Calculated properties

* HfZr5C6 (C2/m), interstitial F: r2SCAN ΔM_tot of the cell on adding one F atom 0.00 μB
* GdYO2 (P63/mmc), interstitial F: r2SCAN ΔM_tot of the cell on adding one F atom 1 μB
* cubic MoZn7 intermetallic (Fm-3m, No. 225), fluorine interstitial defect: revTPSS ΔM_tot of the cell on adding one F atom 0.00 μB
* cubic Mo3Zn2N (molybdenum zinc nitride) (P4_132, No. 213), fluorine interstitial defect: revTPSS ΔM_tot of the cell on adding one F atom 0.00 μB